First-principles data

ordered TaW0.5Mo0.5S4 in #156 was studied in GGA-PBEsol, where its density of states within about 0.4 eV of the Fermi energy equals 0.328 states/eV per atom.
Al_C in K2MgC2O6 in #166 (1 out of 8) was studied in GGA-PBEsol (remark: doubtful: the moment doesn't fit the electron count, so bands are partly filled on this k-mesh), where its net spin magnetisation per cell equals 0.556 μB and its maximum site-projected spin moment equals 0.077 μB.
Within SevenNet-0 (machine-learned potential), MoIr2Co in #139 (remark: without LO-TO splitting) is found to have an ω_max(Γ) of 149 cm⁻¹.
A neutral La-on-Rh antisite in LaRhPF in P4/nmm (32-atom cell) was studied in GGA-PBEsol, where its density of states within about 0.4 eV of the Fermi energy equals 0.454 states/eV per atom.
PtNiO2 in R-3m was studied in N12 (remark: not the ground state), where its calculated bandgap equals 0.00 eV.
Within r2SCAN meta-GGA, PbSiCSn in C2 is found to have a density of states within about 0.4 eV of the Fermi energy of 0.178 states/eV per atom.
Within HSE06 hybrid DFT, Sc6SnGeN in #216 is found to have a density of states within about 0.4 eV of the Fermi energy of 0.785 states/eV per atom.
An ultrathin sheet of tolbachite (copper(II) chloride) (5 monolayers) was studied in DFT-LDA (remark: doubtful), where its E_vac − E_F equals 6.89 eV.
Within WC, the (001) surface of Ti3W in Cmcm (8.8 Å film) is found to have a density of states within about 0.2 eV of the Fermi energy of 1.390 states/eV per atom.
Within GGA-PBEsol, ordered PbSi0.5Ge0.5O3 in #225 is found to have a bulk modulus B of 200 GPa.
zirconium tritelluride in #11 was studied in rVV10, where its E_f equals -0.65 eV per atom.
Within PET-MAD-S 1.6 (machine-learned potential), TiNb5Mo6 in Immm is found to have an E_f of -0.10 eV per atom.
Within MACE-MPA-0 (machine-learned potential), ordered PbSe0.125S0.125Te0.75 in #2 is found to have a bulk modulus B of 40 GPa.
Sr4Zn in #87 was studied in GGA-PBEsol, where its calculated bandgap equals 0.00 eV.
Vac_Mg^{0} (next to 1 Ag, 4 Au, 6 Mg and 3 Rh) in Mg4RhAu2Ag in #166 (32 atoms per supercell, pure elements as reference) was studied in TPSS (remark: doubtful: it includes the strain energy of another functional's geometry), where its ΔE_f equals 1.37 eV.
Within vdW-DF2, the (100) surface of Ta2SnSe4 in Imm2 (6.8 Å film) (remark: doubtful: it includes the strain energy of another functional's geometry) is found to have a surface energy per unit area of 0.52 J m-2.
Within HISS, Sr2TaNb4CO8 in #5 (two widely spaced dopants) (remark: doubtful: it includes the strain energy of another functional's geometry) is found to have a pair binding energy (negative = bound) of 0.609 eV.
Ni_Fe in Hf2Fe3Pt in #194 (1 out of 18) was studied in GGA-PBEsol (remark: doubtful), where its lattice constant a equals 4.874 angstrom, its c equals 8.322 angstrom, its average distance from the dopant site to its 12 nearest neighbors equals 2.694 angstrom and its relative change in volume per atom equals 0.000 %.
Within r2SCAN meta-GGA, CaRh2Ge2 in P4/nmm is found to have an E_f of -0.79 eV per atom.
Vac_Al^{0} (site 1 of 2) in Al3B2As5 in #119 (50-atom supercell) was studied in r2SCAN+D3(BJ), where its net spin magnetisation per cell equals 0.942 μB and its maximum site-projected spin moment equals 0.177 μB.
Au_i^{0} in AuCu5Sn5Bi in #1 (24 atoms per supercell, pure elements as reference) was studied in r2SCAN meta-GGA (remark: doubtful), where its ΔE_f equals 0.58 eV.
Within r2SCAN meta-GGA, the (100) surface of BaNi2Si in Pmmn (8.0 Å film) is found to have an E_vac − E_F of 2.74 eV.
BaCaBiBr in #166 was studied in HSE06 hybrid DFT, where its E_f equals -1.62 eV per atom.
Li4RuH6 in R-3c was studied in DD-r2SCANH, where its calculated widest gap in the density of states around E_F equals 4.895 eV and its calculated E_LUMO − E_HOMO equals 4.895 eV.
Within MACE-MPA-0 (machine-learned potential), I_Te (next to 3 Ge and 3 Sb) in GeSb2Se2Te2 in #8 (1 out of 12) (remark: doubtful: it includes the strain energy of another functional's geometry) is found to have a substitution energy of 0.11 eV.
Within GGA-PBEsol, the (100) Ni2CuIn surface in #139 (3.8 Å thick layer) is found to have a density of states within about 0.2 eV of the Fermi energy of 0.856 states/eV per atom.
Within HSE06 hybrid DFT, Zn_Ag in Cs4Au3Ag in #25 (1 out of 4) (remark: doubtful: it includes the strain energy of another functional's geometry) is found to have a substitution energy of -0.03 eV.
Within SCAN, a neutral Al-on-Si antisite in RuRhAlSi in F-43m (32-atom cell, from the pure elements) (remark: doubtful: it includes the strain energy of another functional's geometry) is found to have a ΔE_f of -1.46 eV.
Te_Se^{0} in GeSeTe in #5 (36 atoms per supercell, pure elements as reference) was studied in optPBE-vdW (remark: doubtful: it includes the strain energy of another functional's geometry), where its ΔE_f equals 0.51 eV.
An ultrathin sheet of NbSe2IBr in #2 (thickness 1 layer) was studied in r2SCAN+D3(BJ) (remark: doubtful), where its directionally averaged hole effective mass (harmonic mean) equals 1.497 m0.
A neutral S vacancy in Zn4STe3 in P1 (32-atom cell) was studied in HISS, where its calculated widest gap in the density of states around E_F equals 2.508 eV and its calculated E_LUMO − E_HOMO equals 2.508 eV.
Within TM, the (10-10) Ba2Pt4InSn surface in #164 (8.0 Å thick layer) (remark: doubtful) is found to have a density of states within about 0.2 eV of the Fermi energy of 0.393 states/eV per atom.